vdW-DF-cx gives boron arsenide in P6_3/mmc a calculated VBM–CBM gap of 0.0 eV. In the lab, BAs (F-43m) shows a band gap of 1.8 eV (approximate value).
GGA-PBE predicts that the (001) surface plane of karrooite (magnesium dititanate) (10.1 Å thick layer) has a calculated VBM–CBM gap of 2.2 eV. Experiment gives bulk MgTi2O5 (pseudobrookite, Cmcm) a band gap of 3.4 eV.
optB88-vdW gives a neutral Sb-on-Bi antisite defect in bismuth antimonide in R3m (32-atom supercell, Bi-rich conditions) (remark: doubtful: it includes the strain energy of another functional's geometry) a formation energy E_f of -0.1 eV.
PET-OMat-S (machine-learned potential) gives a S substitutional on Se (next to 3 Cd and 3 Sn) in SnCd2Se2Te in P3m1 (1/8 substitution) a substitutional energy of 0.1 eV.
GGA-PBEsol predicts that Hg3ZnSe2S2 in Pm has a calculated VBM–CBM gap of 0.0 eV.
LDA gives the (11-20) surface of CdZnS2 in P3m1 (4.0 Å film) a calculated VBM–CBM gap of 2.5 eV.
LDA gives the (100) surface of HfZrO4 in Pmmn (7.1 Å film) a conduction band minimum below the vacuum level of 2.6 eV.
HSE06@PBE predicts that a Na2HCl(11-20) slab in R-3m (3.7 Å thick layer) has a calculated VBM–CBM gap of 4.4 eV.